Relaxed structures from a DFT study of Be on Si's site at the C core of the Lomer edge dislocation in SiC (F-43m)

They can include metastable forms and reference structures, such as a clean host or a free molecule. Learned potentials proposed many of the starting structures, and made any amorphous part.

The defect in the dipole's cell (BeC280Si279, charge -1, net moment 1 μB), relaxed in r2SCAN:
560
Lattice="15.3561 -15.482 -1.5404 15.3562 15.482 1.5401 0 0 12.3218" pbc="T T T"
Si 15.319 -13.817 0
C 16.975 -12.721 0
C 13.922 -12.649 0
Si 15.75 -9.396 -0.001
Si 18.833 -9.438 0
Si 12.737 -9.324 -0.001
Si 9.729 -9.213 -0.001
C 14.276 -8.266 -0.001
C 17.315 -8.303 -0.001
C 20.434 -8.35 0
C 8.188 -8.198 -0.001
C 11.27 -8.211 -0.001
Si 6.649 -5.164 -0.001
Si 9.725 -5.164 -0.001
Si 12.732 -5.074 -0.001
Si 15.728 -4.99 -0.001
Si 18.825 -4.948 -0.001
Si 22.012 -4.856 0.012
Si 25.116 -4.881 -0.008
C 8.187 -4.178 -0.001
C 5.18 -4.06 0
C 11.194 -4.06 0
C 14.158 -3.907 0
C 17.206 -3.86 0
C 20.334 -3.788 0.003
C 26.766 -3.796 0
C 23.578 -3.727 -0.003
Si 7.037 -1.04 0
Si 9.334 -1.04 0
Si 4.181 -0.676 0
Si 12.189 -0.675 -0.001
Si 1.132 -0.581 0
Si 15.233 -0.578 -0.001
Si 18.323 -0.504 -0.005
Si 28.741 -0.513 0.002
Si 25.546 -0.396 0.024
Si 21.476 -0.318 -0.033
C 15.079 -14.901 1.54
Si 14.077 -11.565 1.54
Si 17.127 -11.629 1.54
C 18.763 -10.558 1.54
C 15.667 -10.488 1.54
C 12.677 -10.378 1.54
Si 8.188 -7.187 1.54
Si 11.272 -7.191 1.54
Si 14.287 -7.198 1.54
Si 17.328 -7.191 1.54
Si 20.447 -7.194 1.54
Si 23.55 -7.201 1.54
C 6.642 -6.179 1.54
C 9.734 -6.179 1.54
C 12.776 -6.12 1.54
C 15.785 -6.083 1.54
C 18.867 -6.074 1.54
C 21.995 -6.036 1.54
Si 8.186 -3.176 1.54
Si 5.253 -3.018 1.54
Si 11.118 -3.018 1.54
Si 14.025 -2.822 1.54
Si 17.057 -2.759 1.54
Be 23.973 -2.81 1.54
Si 20.166 -2.677 1.54
Si 26.867 -2.654 1.54
C 6.772 -2.049 1.54
C 9.6 -2.049 1.54
C 3.937 -1.758 1.54
C 12.433 -1.757 1.54
C 15.437 -1.665 1.54
C 18.486 -1.596 1.54
C 28.568 -1.609 1.54
C 25.415 -1.483 1.54
C 21.356 -1.278 1.54
Si 6.237 1.438 1.54
Si 10.133 1.438 1.54
Si 3.052 1.601 1.54
Si 13.317 1.602 1.54
Si 16.402 1.67 1.54
Si 19.414 1.776 1.54
Si 27.655 1.755 1.54
Si 22.25 2.082 1.54
Si 24.829 2.069 1.54
C 8.187 2.41 1.54
C 4.784 2.658 1.54
C 11.588 2.657 1.54
C 14.751 2.762 1.54
C 17.798 2.841 1.54
C 20.695 3.048 1.54
C 26.384 3.04 1.54
C 23.543 3.316 1.54
Si 9.752 5.95 1.539
Si 6.625 5.951 1.54
Si 12.9 6.042 1.54
Si 15.979 6.088 1.54
Si 18.992 6.161 1.54
Si 22.003 6.27 1.54
C 8.189 7.111 1.539
C 11.302 7.127 1.539
C 14.417 7.178 1.54
C 17.454 7.217 1.54
C 20.461 7.272 1.54
Si 18.998 10.408 1.54
Si 12.913 10.534 1.54
Si 16.003 10.493 1.539
C 14.526 11.621 1.54
C 17.573 11.575 1.54
Si 15.318 -13.818 3.08
C 16.974 -12.722 3.08
C 13.921 -12.649 3.082
Si 15.75 -9.396 3.08
Si 18.833 -9.438 3.08
Si 12.737 -9.324 3.08
Si 9.729 -9.213 3.08
C 14.276 -8.266 3.08
C 17.315 -8.303 3.08
C 20.434 -8.35 3.08
C 8.188 -8.198 3.08
C 11.27 -8.211 3.08
Si 6.65 -5.164 3.08
Si 9.725 -5.164 3.08
Si 12.732 -5.074 3.08
Si 15.728 -4.99 3.081
Si 18.825 -4.948 3.081
Si 22.012 -4.856 3.067
Si 25.116 -4.881 3.087
C 8.187 -4.178 3.08
C 5.18 -4.06 3.08
C 11.194 -4.06 3.08
C 14.158 -3.907 3.08
C 17.206 -3.86 3.08
C 20.334 -3.788 3.077
C 26.766 -3.796 3.08
C 23.578 -3.727 3.083
Si 7.037 -1.04 3.08
Si 9.334 -1.04 3.08
Si 4.181 -0.676 3.08
Si 12.189 -0.675 3.08
Si 1.132 -0.58 3.08
Si 15.233 -0.578 3.081
Si 18.323 -0.504 3.084
Si 28.741 -0.513 3.078
Si 25.546 -0.395 3.055
Si 21.476 -0.318 3.112
C 5.9 0.378 3.08
C 10.471 0.378 3.08
C 2.806 0.518 3.08
C 13.564 0.519 3.08
C 16.641 0.586 3.081
C 19.708 0.71 3.097
C 27.342 0.681 3.083
C 22.712 1.066 3.078
C 24.36 1.05 3.078
Si 8.187 3.582 3.08
Si 4.911 3.765 3.08
Si 11.463 3.765 3.08
Si 14.6 3.855 3.081
Si 17.648 3.925 3.082
Si 20.606 4.098 3.081
Si 26.478 4.092 3.079
Si 23.544 4.28 3.079
C 6.598 4.785 3.08
C 9.777 4.784 3.08
C 12.967 4.923 3.08
C 16.06 4.997 3.081
C 19.051 5.108 3.08
C 22.014 5.266 3.08
C 25.074 5.265 3.08
Si 11.295 8.281 3.08
Si 14.405 8.291 3.08
Si 17.444 8.285 3.08
Si 20.46 8.292 3.08
C 9.753 9.438 3.08
C 12.87 9.405 3.08
C 15.947 9.398 3.08
C 18.956 9.362 3.08
Si 14.654 12.725 3.08
Si 17.699 12.661 3.08
C 16.284 13.814 3.08
C 15.071 -14.904 4.62
Si 14.076 -11.565 4.621
Si 17.126 -11.629 4.62
C 18.762 -10.558 4.62
C 15.666 -10.488 4.621
C 12.677 -10.377 4.62
Si 8.188 -7.187 4.62
Si 11.272 -7.19 4.62
Si 14.286 -7.198 4.621
Si 17.327 -7.191 4.62
Si 20.443 -7.196 4.619
Si 23.546 -7.202 4.621
C 6.642 -6.178 4.62
C 9.734 -6.179 4.62
C 12.776 -6.12 4.621
C 15.785 -6.083 4.621
C 18.866 -6.074 4.621
C 21.988 -6.034 4.617
Si 8.187 -3.176 4.62
Si 5.251 -3.017 4.62
Si 11.122 -3.017 4.62
Si 14.036 -2.821 4.62
Si 17.091 -2.757 4.619
Si 20.254 -2.663 4.613
Si 26.834 -2.671 4.613
Si 23.564 -2.563 4.568
C 6.771 -2.049 4.62
C 9.602 -2.049 4.62
C 3.933 -1.758 4.62
C 12.44 -1.758 4.62
C 15.456 -1.667 4.619
C 18.547 -1.606 4.618
C 28.536 -1.61 4.619
C 21.757 -1.475 4.608
C 25.326 -1.486 4.615
Si 6.237 1.438 4.62
Si 10.134 1.438 4.621
Si 3.051 1.6 4.62
Si 13.319 1.602 4.621
Si 16.405 1.67 4.623
Si 19.416 1.777 4.632
Si 27.654 1.755 4.617
Si 22.253 2.084 4.621
Si 24.832 2.07 4.614
C 8.187 2.41 4.62
C 4.783 2.657 4.62
C 11.589 2.657 4.621
C 14.753 2.762 4.621
C 17.799 2.843 4.626
C 20.697 3.05 4.623
C 26.385 3.042 4.62
C 23.546 3.316 4.619
Si 9.752 5.95 4.621
Si 6.625 5.951 4.62
Si 12.9 6.042 4.621
Si 15.98 6.088 4.621
Si 18.993 6.162 4.621
Si 22.003 6.27 4.62
C 8.19 7.111 4.621
C 11.302 7.127 4.621
C 14.417 7.178 4.621
C 17.455 7.217 4.621
C 20.462 7.272 4.62
Si 18.999 10.408 4.62
Si 12.913 10.534 4.62
Si 16.003 10.493 4.62
C 14.526 11.621 4.62
C 17.573 11.575 4.62
Si 15.315 -13.82 6.16
C 13.918 -12.652 6.16
C 16.971 -12.723 6.16
Si 15.75 -9.396 6.161
Si 18.831 -9.439 6.16
Si 12.737 -9.324 6.161
Si 9.729 -9.213 6.161
C 20.432 -8.351 6.16
C 14.275 -8.266 6.161
C 17.314 -8.303 6.161
C 8.188 -8.198 6.161
C 11.27 -8.21 6.161
Si 6.649 -5.164 6.161
Si 9.725 -5.164 6.161
Si 12.734 -5.073 6.161
Si 15.731 -4.988 6.16
Si 18.823 -4.945 6.159
Si 21.973 -4.875 6.154
Si 25.118 -4.879 6.157
C 8.187 -4.178 6.161
C 5.179 -4.06 6.161
C 11.195 -4.06 6.16
C 14.161 -3.906 6.16
C 17.211 -3.858 6.16
C 20.337 -3.787 6.158
C 26.751 -3.792 6.16
C 23.544 -3.687 6.157
Si 7.037 -1.04 6.16
Si 9.336 -1.04 6.16
Si 4.178 -0.676 6.16
Si 12.194 -0.676 6.16
Si 1.126 -0.582 6.16
Si 15.245 -0.58 6.16
Si 18.35 -0.513 6.16
Si 28.733 -0.517 6.159
Si 21.552 -0.372 6.156
Si 25.535 -0.376 6.153
C 5.899 0.378 6.16
C 10.474 0.378 6.16
C 2.802 0.516 6.16
C 13.57 0.517 6.16
C 16.656 0.581 6.16
C 19.751 0.679 6.161
C 27.33 0.673 6.16
C 22.723 1.065 6.16
C 24.362 1.062 6.159
Si 8.187 3.581 6.161
Si 4.91 3.765 6.161
Si 11.464 3.764 6.161
Si 14.602 3.854 6.162
Si 17.65 3.925 6.164
Si 20.608 4.099 6.162
Si 26.478 4.092 6.159
Si 23.545 4.28 6.16
C 6.597 4.785 6.161
C 9.777 4.784 6.161
C 12.968 4.922 6.161
C 16.061 4.997 6.162
C 19.052 5.109 6.162
C 22.015 5.266 6.161
C 25.074 5.265 6.16
Si 11.297 8.277 6.163
Si 14.405 8.291 6.161
Si 17.444 8.286 6.161
Si 20.46 8.293 6.161
C 9.755 9.433 6.167
C 12.869 9.405 6.162
C 15.946 9.399 6.161
C 18.956 9.362 6.161
Si 14.638 12.724 6.159
Si 17.692 12.661 6.16
C 16.272 13.813 6.16
C 15.071 -14.904 7.701
Si 14.076 -11.565 7.7
Si 17.126 -11.63 7.7
C 18.762 -10.559 7.7
C 15.666 -10.488 7.7
C 12.676 -10.378 7.701
Si 8.188 -7.186 7.701
Si 11.272 -7.19 7.701
Si 14.287 -7.198 7.701
Si 17.327 -7.19 7.701
Si 20.439 -7.199 7.701
Si 23.543 -7.203 7.701
C 6.641 -6.178 7.701
C 9.734 -6.178 7.701
C 12.776 -6.12 7.701
C 15.786 -6.082 7.701
C 18.867 -6.072 7.701
C 21.988 -6.032 7.701
Si 8.187 -3.175 7.701
Si 5.25 -3.017 7.701
Si 11.123 -3.017 7.701
Si 14.039 -2.821 7.701
Si 17.095 -2.757 7.701
Si 20.257 -2.667 7.701
Si 26.83 -2.67 7.701
Si 23.546 -2.545 7.701
C 6.771 -2.049 7.701
C 9.602 -2.049 7.701
C 3.931 -1.758 7.701
C 12.442 -1.758 7.701
C 15.46 -1.668 7.701
C 18.554 -1.608 7.701
C 28.531 -1.612 7.701
C 21.768 -1.48 7.701
C 25.318 -1.483 7.701
Si 6.236 1.437 7.701
Si 10.136 1.437 7.701
Si 3.049 1.599 7.701
Si 13.323 1.6 7.701
Si 16.412 1.665 7.701
Si 19.434 1.759 7.701
Si 27.649 1.753 7.701
Si 22.253 2.079 7.701
Si 24.833 2.075 7.701
C 8.187 2.41 7.701
C 4.782 2.657 7.701
C 11.591 2.656 7.701
C 14.758 2.76 7.701
C 17.809 2.834 7.701
C 20.7 3.047 7.701
C 26.386 3.043 7.701
C 23.544 3.316 7.701
Si 6.623 5.95 7.701
Si 9.752 5.948 7.701
Si 12.901 6.041 7.702
Si 15.979 6.089 7.701
Si 18.993 6.163 7.701
Si 22.004 6.271 7.701
C 8.187 7.111 7.702
C 11.301 7.125 7.703
C 14.416 7.179 7.701
C 17.454 7.218 7.701
C 20.462 7.273 7.701
Si 18.997 10.409 7.701
Si 12.909 10.534 7.7
Si 15.999 10.493 7.7
C 14.519 11.622 7.7
C 17.569 11.575 7.701
Si 15.318 -13.818 9.241
C 16.973 -12.722 9.24
C 13.921 -12.649 9.239
Si 15.75 -9.396 9.24
Si 18.831 -9.439 9.241
Si 12.737 -9.324 9.241
Si 9.729 -9.213 9.241
C 20.432 -8.351 9.241
C 14.275 -8.266 9.241
C 17.314 -8.303 9.24
C 8.188 -8.198 9.241
C 11.27 -8.211 9.241
Si 6.649 -5.164 9.241
Si 9.725 -5.164 9.241
Si 12.734 -5.073 9.241
Si 15.731 -4.988 9.241
Si 18.823 -4.945 9.242
Si 21.973 -4.875 9.247
Si 25.118 -4.879 9.244
C 8.187 -4.178 9.241
C 5.179 -4.06 9.241
C 11.195 -4.06 9.241
C 14.161 -3.906 9.241
C 17.211 -3.858 9.241
C 20.337 -3.787 9.243
C 26.751 -3.792 9.241
C 23.544 -3.687 9.244
Si 7.037 -1.04 9.241
Si 9.336 -1.04 9.241
Si 4.178 -0.676 9.241
Si 12.194 -0.676 9.241
Si 1.126 -0.582 9.241
Si 15.245 -0.58 9.241
Si 18.351 -0.513 9.241
Si 28.733 -0.517 9.242
Si 21.552 -0.372 9.245
Si 25.535 -0.376 9.248
C 5.899 0.378 9.241
C 10.474 0.378 9.241
C 2.802 0.516 9.241
C 13.57 0.517 9.241
C 16.656 0.581 9.241
C 19.751 0.679 9.24
C 27.33 0.673 9.242
C 22.723 1.065 9.242
C 24.362 1.062 9.242
Si 8.187 3.58 9.241
Si 4.909 3.764 9.241
Si 11.464 3.763 9.241
Si 14.603 3.854 9.24
Si 17.65 3.925 9.237
Si 20.608 4.099 9.239
Si 26.478 4.092 9.242
Si 23.545 4.28 9.241
C 6.596 4.784 9.241
C 9.777 4.783 9.241
C 12.969 4.921 9.241
C 16.061 4.997 9.239
C 19.052 5.108 9.24
C 22.015 5.266 9.241
C 25.074 5.265 9.241
Si 11.294 8.28 9.241
Si 14.404 8.291 9.241
Si 17.443 8.286 9.241
Si 20.459 8.293 9.241
C 9.743 9.447 9.241
C 12.865 9.407 9.241
C 15.944 9.4 9.241
C 18.955 9.362 9.241
Si 14.635 12.723 9.241
Si 17.691 12.661 9.241
C 16.269 13.812 9.241
C 15.079 -14.901 10.781
Si 14.077 -11.565 10.781
Si 17.127 -11.629 10.781
C 18.763 -10.558 10.781
C 15.667 -10.488 10.781
C 12.677 -10.378 10.781
Si 8.188 -7.187 10.781
Si 11.272 -7.19 10.781
Si 14.286 -7.198 10.781
Si 17.327 -7.191 10.781
Si 20.443 -7.196 10.782
Si 23.546 -7.202 10.78
C 6.641 -6.179 10.781
C 9.734 -6.179 10.781
C 12.776 -6.12 10.781
C 15.785 -6.083 10.78
C 18.866 -6.074 10.78
C 21.988 -6.034 10.784
Si 8.187 -3.175 10.781
Si 5.251 -3.017 10.781
Si 11.122 -3.017 10.781
Si 14.036 -2.821 10.781
Si 17.091 -2.757 10.782
Si 20.254 -2.663 10.789
Si 26.834 -2.67 10.788
Si 23.564 -2.563 10.833
C 6.771 -2.049 10.781
C 9.602 -2.049 10.781
C 3.932 -1.758 10.781
C 12.44 -1.758 10.781
C 15.456 -1.667 10.782
C 18.547 -1.606 10.783
C 28.536 -1.611 10.782
C 21.757 -1.475 10.793
C 25.326 -1.486 10.786
Si 6.236 1.437 10.781
Si 10.135 1.438 10.781
Si 3.051 1.6 10.781
Si 13.319 1.601 10.78
Si 16.405 1.669 10.778
Si 19.416 1.777 10.769
Si 27.654 1.755 10.784
Si 22.253 2.084 10.78
Si 24.832 2.07 10.788
C 8.187 2.41 10.781
C 4.783 2.657 10.781
C 11.59 2.656 10.781
C 14.753 2.761 10.78
C 17.799 2.842 10.775
C 20.697 3.05 10.778
C 26.385 3.042 10.782
C 23.546 3.316 10.782
Si 6.623 5.95 10.781
Si 9.752 5.948 10.78
Si 12.901 6.041 10.78
Si 15.98 6.088 10.78
Si 18.993 6.162 10.78
Si 22.003 6.27 10.781
C 8.187 7.111 10.78
C 11.301 7.125 10.779
C 14.417 7.178 10.78
C 17.454 7.217 10.781
C 20.462 7.272 10.781
Si 18.997 10.409 10.781
Si 12.909 10.534 10.782
Si 15.999 10.493 10.781
C 14.519 11.622 10.781
C 17.569 11.575 10.781
C 5.9 0.378 12.321
C 10.471 0.378 12.321
C 2.805 0.517 12.321
C 13.564 0.519 12.321
C 16.642 0.586 12.32
C 19.708 0.71 12.304
C 27.342 0.681 12.318
C 22.712 1.066 12.323
C 24.36 1.05 12.323
Si 8.187 3.581 12.321
Si 4.91 3.765 12.321
Si 11.463 3.764 12.321
Si 14.6 3.855 12.321
Si 17.648 3.925 12.319
Si 20.606 4.098 12.32
Si 26.477 4.091 12.322
Si 23.544 4.28 12.322
C 6.597 4.785 12.321
C 9.777 4.784 12.321
C 12.967 4.922 12.321
C 16.06 4.997 12.321
C 19.051 5.108 12.321
C 22.014 5.266 12.321
C 25.074 5.265 12.321
Si 11.297 8.277 12.318
Si 14.405 8.29 12.321
Si 17.444 8.285 12.321
Si 20.459 8.292 12.321
C 9.755 9.433 12.314
C 12.869 9.404 12.32
C 15.946 9.398 12.321
C 18.955 9.362 12.321
Si 14.638 12.724 12.323
Si 17.692 12.661 12.322
C 16.272 13.813 12.322
